amorphous Si3N4 terminated with 4.3 F atoms and 4.3 NH groups per nm², etch step F2(g) → F (on a further H) + F (on a further N), with the surface's N-H parted, which frees HF (the first reaction of F2 near the Si-N back bond of (*N)3SiF), near the site: one N that starts bonded to Si at 1.74, Si at 1.77 and Si at 1.79 Å, 1.16 nm² cell / r2SCAN+rVV10 (remark: one patch of a glass that a learned potential made; one site of one small amorphous model; the surface is metastable, as it has a lower form) / highest occupied level of the slab (before the step, relative to vacuum) -6.24 eV / lowest unoccupied level of the slab (before the step, relative to vacuum) -2.20 eV
Ge(110) with a monolayer of H (one on each outermost Ge atom), etch step (*Ge)(*GeH)GeF2 + H2O(g) → (*Ge)GeF2(OH) + *GeH2 (H2O breaking the Ge-Ge chain bond; once the site has reacted with 1 HF), simulation box with 1.36 nm² in-plane area / r2SCAN+rVV10 (remark: its k-points omit Γ, so the gap may be too wide) / highest occupied level of the slab (before the step, relative to vacuum) -5.24 eV / lowest unoccupied level of the slab (before the step, relative to vacuum) -3.19 eV
monoclinic HfO2(-111) bearing 2.3 terminal OH and 2.3 bridging OH per nm² (hydroxylated), reaction O-H* + ZrI4 → O-ZrI3* + HI (first ligand exchange), simulation box cross-sectional area: 1.31 nm2 / r2SCAN+rVV10 (remark: other bonds change too) / highest occupied level of the slab (after the step, with any gaseous product gone, relative to vacuum) -6.73 eV / lowest unoccupied level of the slab (after the step, with any gaseous product gone, relative to vacuum) -3.66 eV / change in the cell's outward dipole (after the step, with any gaseous product gone, from the surface before the step) -0.50 e Å
hydroxylated α-cristobalite SiO2(101) (4.9 OH/nm², single silanols), etch step (*O)3Si(CH3) + CF3(g) → (*O)3Si(CH2•) + CHF3(g) (CF3• taking H), simulation box with 1.63 nm² in-plane area / r2SCAN+rVV10 / highest occupied level of the slab (after the step, with any gaseous product gone, relative to vacuum) -6.39 eV / lowest unoccupied level of the slab (after the step, with any gaseous product gone, relative to vacuum) -3.16 eV / change in the cell's outward dipole (after the step, with any gaseous product gone, from the surface before the step) 0.00 e Å
(2×1) Si0.5Ge0.5(100) with one hydrogen atom chemisorbed on each atom of the surface dimers, etch step H2O2(g) → H2O (near the surface, with no covalent bond to it) + O (on a further Ge and a further Si), with the surface's Ge-Si parted (the first reaction of H2O2 near the Ge-Si dimer bond of (*Ge)(*Si)(*SiH)GeH), at a site with one Ge that starts bonded to H at 1.54, Si at 2.40, Si at 2.46 and Ge at 2.44 Å, 1.22 nm² cell / r2SCAN+rVV10 (remark: its k-points omit Γ, so the gap may be too wide; one random arrangement of the alloy) / highest occupied level of the slab (before the step, relative to vacuum) -5.06 eV / lowest unoccupied level of the slab (before the step, relative to vacuum) -3.38 eV
hydroxylated α-Al2O3(0001) with 15.3 bridging OH per nm², reaction O-SiH(NMe2)2* + H2O → O-SiH(NMe2)(OH)* + HNMe2 (co-reactant's ligand exchange; following O-H* + SiH(NMe2)3 → O-SiH(NMe2)2* + HNMe2; the grafted Si is bonded to one O of the surface), simulation box cross-sectional area: 1.37 nm2 / r2SCAN+rVV10 / highest occupied level of the slab (before the step, relative to vacuum) -4.97 eV / lowest unoccupied level of the slab (before the step, relative to vacuum) -0.59 eV / change in the cell's outward dipole (at the transition state, from the surface before the step) -0.33 e Å
Si(100)-(2×1), with one OH and one H on each dimer, and every OH on the same side of the row, reaction O-H* + O-Ta(NMe2)4* → (O)2Ta(NMe2)3* + HNMe2 (later ligand exchange; following O-H* + Ta(NMe2)5 → O-Ta(NMe2)4* + HNMe2; the grafted Ta is bonded to one O of the surface), 1.18 nm² cell / r2SCAN+rVV10 (remark: its k-points omit Γ, so the gap may be too wide; may be largely strain) / highest occupied level of the slab (after the step, with any gaseous product gone, relative to vacuum) -4.41 eV / lowest unoccupied level of the slab (after the step, with any gaseous product gone, relative to vacuum) -2.88 eV
clean Al-adatom-reconstructed AlN(0001)-2×2, reaction AsH3(g) → AsH2* + H* (dissociative adsorption; AsH2 goes to the Al rest atom and H to the Al adatom) at an adatom and the nearest rest atom (bare Al and bare Al), simulation box cross-sectional area: 1.00 nm2 / r2SCAN+rVV10 (remark: its k-points omit Γ, so the gap may be too wide) / highest occupied level of the slab (before the step, relative to vacuum) -4.51 eV / lowest unoccupied level of the slab (before the step, relative to vacuum) -3.00 eV